| Crystal | Space group | System | Method | Remark | Result |
|---|---|---|---|---|---|
| osbornite (titanium(III) nitride) | - | +0.75% biaxial strain in the (001) plane | DFT (PBEsol) | - | near-Fermi-level density of states (DOS, window half-width ≈ 0.2 eV) 0.412 states/eV per atom; mean Fermi velocity ⟨vF⟩ 7.172 10⁵ m/s; energy relative to the unstrained structure 2.027 meV/atom; mean in-plane stress σ∥ (positive = tensile) 4.985 GPa |
| PtTe | - | two-dimensional crystal | DFT (PBEsol) | - | near-Fermi-level density of states (DOS, window half-width ≈ 0.2 eV) 0.576 states/eV per atom |
| ordered Sn0.25Ge0.75 | P63mc | +3% uniaxial strain along [0001], other dimensions held | DFT-LDA | - | near-Fermi-level density of states (DOS, window half-width ≈ 0.2 eV) 0.086 states/eV per atom; energy relative to the unstrained structure 8.846 meV/atom; longitudinal stress in uniaxial tension (+) or compression (−) 3.637 GPa |
| ZrTi2VC4 | Pmmm | -2.4% biaxial strain in the (001) plane | DFT (PBEsol) | - | near-Fermi-level density of states (DOS, window half-width ≈ 0.2 eV) 0.308 states/eV per atom |
| ScAgC2 | P4/nmm | - | r2SCAN meta-GGA | - | near-Fermi-level density of states (DOS, window half-width ≈ 0.2 eV) 0.208 states/eV per atom |
| In2Ga2N3Sb | P3m1 | - | rev-vdW-DF2 | - | near-Fermi-level density of states (DOS, window half-width ≈ 0.2 eV) 0.164 states/eV per atom |
| Cu6Ir3Pt | P-6m2 | at 6 GPa | PBE+D3(BJ)-ATM | - | near-Fermi-level density of states (DOS, window half-width ≈ 0.2 eV) 0.928 states/eV per atom |
| platinum monogermanide | F-43m | - | DFT (PBE) | - | near-Fermi-level density of states (DOS, window half-width ≈ 0.2 eV) 0.439 states/eV per atom; mean Fermi velocity ⟨vF⟩ 9.142 10⁵ m/s |
| Co6PtNi | P4/mmm | - | DFT-LDA | - | near-Fermi-level density of states (DOS, window half-width ≈ 0.2 eV) 1.165 states/eV per atom; spin polarization around the Fermi energy -62.64 %; largest local magnetic moment (spin contribution) 1.661 μ_B |
| Mo3Pt | Pm-3m | - | DFT (PBEsol) | - | near-Fermi-level density of states (DOS, window half-width ≈ 0.2 eV) 0.832 states/eV per atom; arithmetic mean of the Voigt and Reuss shear moduli 132.9 GPa; VRH Young's modulus 345.8 GPa; C11 393.2 GPa; C12 238.3 GPa; C44 190.7 GPa |
| HfRuTiN3 | Imm2 | on the lattice of HfZrTiN3 | DFT (PBEsol) | - | near-Fermi-level density of states (DOS, window half-width ≈ 0.2 eV) 0.309 states/eV per atom |
| MgLa2BiO6 | R-3 | at 12 GPa | r2SCAN meta-GGA | - | near-Fermi-level density of states (DOS, window half-width ≈ 0.2 eV) 0.427 states/eV per atom |
| NbTiCSi | P4/mmm | at 1.5 GPa | DFT (PBEsol) | - | near-Fermi-level density of states (DOS, window half-width ≈ 0.2 eV) 0.445 states/eV per atom; mean Fermi velocity ⟨vF⟩ 4.845 10⁵ m/s |
| ordered HfS1.5Te0.5 | P3m1 | - | r2SCAN+rVV10 | - | near-Fermi-level density of states (DOS, window half-width ≈ 0.2 eV) 0.334 states/eV per atom |
| LaFe2Si2 | I4/mmm | - | DFT (PBE) | - | near-Fermi-level density of states (DOS, window half-width ≈ 0.2 eV) 0.688 states/eV per atom; orientationally averaged unscreened plasma frequency 3.375 eV; intraband plasma energy for polarisation parallel to the basal plane 2.678 eV; free-carrier plasma energy in the c direction 4.453 eV; ⟨ρλ⟩ (orientational average) 15.51 10⁻¹⁶ Ω m²; product of resistivity and electron mean free path in the ab plane 23.89 10⁻¹⁶ Ω m² |
| TaWS2Se2 | P3m1 | at 4 GPa | PBE+D3(BJ) | - | near-Fermi-level density of states (DOS, window half-width ≈ 0.2 eV) 0.435 states/eV per atom |
| simple cubic barium bismuth oxide | - | - | DFT (PBE) | - | near-Fermi-level density of states (DOS, window half-width ≈ 0.2 eV) 0.170 states/eV per atom |
| OsCu3 | P4/mmm | - | DFT (PBE) | - | near-Fermi-level density of states (DOS, window half-width ≈ 0.2 eV) 0.760 states/eV per atom; mean Fermi velocity ⟨vF⟩ 4.757 10⁵ m/s |
| trigonal dititanium carbide | R-3m | -0.5% biaxial strain in the (10-10) plane | DFT (PBEsol) | - | near-Fermi-level density of states (DOS, window half-width ≈ 0.2 eV) 0.598 states/eV per atom; mean Fermi velocity ⟨vF⟩ 2.987 10⁵ m/s; energy relative to the unstrained structure 0.979 meV/atom; mean in-plane stress σ∥ (positive = tensile) -1.517 GPa |
| TiTaNb2 | Pmmm | on the lattice of TiTaW2 | DFT-LDA | - | near-Fermi-level density of states (DOS, window half-width ≈ 0.2 eV) 1.452 states/eV per atom; mean Fermi velocity ⟨vF⟩ 4.507 10⁵ m/s |
| PtIrGeSi | Pmn21 | +1% uniaxial strain along [010] | DFT (PBEsol) | - | near-Fermi-level density of states (DOS, window half-width ≈ 0.2 eV) 0.157 states/eV per atom; energy relative to the unstrained structure 1.281 meV/atom; longitudinal stress in uniaxial tension (+) or compression (−) 2.784 GPa |
| Ge2InSbTe5 | P3m1 | +3% uniaxial strain along [1-100], other dimensions held | rev-vdW-DF2 | doubtful | near-Fermi-level density of states (DOS, window half-width ≈ 0.2 eV) 0.240 states/eV per atom |
| Li2PbTiSe4 | Pmm2 | - | DFT (PBE) | - | near-Fermi-level density of states (DOS, window half-width ≈ 0.2 eV) 0.249 states/eV per atom |
| Co3NiSi4 | R3 | - | r2SCAN+rVV10 | - | near-Fermi-level density of states (DOS, window half-width ≈ 0.2 eV) 0.374 states/eV per atom |